Computed values

formula	symmetry	system	theory	remark	result
trigonal ZrNi8Zn3	P3m1	cadmium on the zinc site (next to 12 Ni, 1 Zn and 3 Zr), substituted fraction x = 1/9	PET-MAD-S 1.6 (machine-learned potential)	-	substitution energy 0.30 eV
rhombohedral Sc3HfPd4	R-3m	(11-20) slab, slab thickness = 4.6 Å	HSE06	-	work function 3.46 eV
monoclinic Sr2Sc2O5	C2/m	neutral vacant oxygen site (4-fold site), 36-atom simulation cell, with respect to the elemental phases	AM05	doubtful: it includes the strain energy of another functional's geometry	formation energy 6.29 eV
NbW2S5Te	-	neutral vacant sulfur site (site 4 of 5) in a sheet, periodic cell with 27 atoms	r2SCAN	doubtful	work function 4.98 eV
orthorhombic TiMo2NbSe8	Pmm2	-	rVV10	-	density of states within about 0.4 eV of the Fermi level 0.632 states/eV per atom
orthorhombic In2Al3P4As	Imm2	-	r2SCAN	-	lattice constant a 4.014 Å; lattice constant b 20.04 Å; lattice constant c 5.678 Å; density 3.703 g/cm³; mean distance to the nearest neighbour 2.411 Å; mean distance from Al to its 4 nearest neighbours 2.394 Å
rhombohedral NiO2	R-3m	freestanding sheet, 4-layer slab	r2SCAN+D3(BJ)	-	cleavage energy 0.38 J/m²
monoclinic TaIrO4	C2/m	-	r2SCAN	-	lattice constant a 12.49 Å; lattice constant b 3.986 Å; lattice constant c 6.696 Å
Fe2Si	P-3m1	Cr substituting for Fe (next to 3 Fe and 5 Si), 1 in 24	r2SCAN	doubtful	density of states within about 0.4 eV of the Fermi level 0.450 states/eV per atom; spin polarisation near the Fermi level 41.22 %; net spin moment of the cell 22.05 μB; largest spin moment on one atom 2.781 μB
Li2IrSi3	P63/mmc	-	MACE-MPA-0 (machine-learned potential)	-	formation energy -0.45 eV per atom
Au2AgInSb	P3m1	-	r2SCAN+SOC	-	density of states within about 0.2 eV of the Fermi level 0.361 states/eV per atom
trigonal NiCu5Al4	P3m1	tin on the aluminum site (site 1 of 4), 25% Sn doping	LDA	doubtful	net spin moment of the cell 0.006 μB; largest spin moment on one atom 0.006 μB